Calculated properties

Crystal  Symmetry  Case  Functional  Remark  Result  experimental value
CuAgBr2  P-4m2  -  PET-MAD-S 1.6+D3(BJ) (machine-learned potential)  -  maximum zone-centre phonon frequency ω_max of the modelled cell 167.7 1/cm  -
wurtzite silicon carbide (10-10) surface  -  8.0 Å film with H-terminated surfaces  PBEsol+D3  -  calculated E_g^dir 3.054 eV  bulk SiC (cubic, F-43m): smallest direct gap 6.0 eV (300 K)
B1 aluminum arsenide (0 0 1) surface  -  5.2 Å slab  DFT-r2SCAN  -  electronic density of states near the Fermi level (within about 0.2 eV) 0.419 states/eV per atom  -
VPtNi (1 1 0) surface  Pmmm  6.4 Å slab  DFT-r2SCAN  doubtful: it includes the strain energy of another functional's geometry  surface energy per unit area 2.19 J m⁻²  -
HfZrCN  P3m1  -  DFT-r2SCAN  -  a 3.205 Å; c 5.530 Å  -
Mg3ZnO4  R-3m  -  AM05  -  calculated largest eigenvalue gap in the neighborhood of the Fermi level 3.350 eV; calculated E_LUMO − E_HOMO 3.350 eV  -
TiMoSeTe3  P3m1  P_Se defect, 1/4 substitution  PET-MAD-S 1.6 (machine-learned potential)  doubtful: it includes the strain energy of another functional's geometry  substitution energy 0.88 eV  -
Ta2N (ditantalum nitride)  P-3m1  -  DFT (LDA)  -  electronic density of states near the Fermi level (within about 0.2 eV) 0.390 states/eV per atom; average Fermi velocity 6.477 10⁵ m/s  -
TiSSe  P3m1  sheet, 1 layer  r2SCAN+D3(BJ)  -  calculated VBM–CBM gap 0.00 eV  -
Pt2Al3  P-3m1  Sn_Al defect (11-fold site), biaxial ε_∥ = -0.8% on (0001), doping level 1/27  DFT-PBE  -  electronic density of states near the Fermi level (within about 0.4 eV) 0.178 states/eV per atom  -
SnO (tin monoxide)  Pmn21  nanosheet, number of layers: 1  DFT (LDA)  -  ionization potential (IP) 5.74 eV  SnO (P4/nmm): ionisation energy 4.65 eV (film, p-type, measured in air, photoelectron spectroscopy in air)
Be4NiSi  F-43m  neutral Be_Ni defect, supercell size: 24 atoms  MS2  -  electronic density of states near the Fermi level (within about 0.4 eV) 0.227 states/eV per atom  -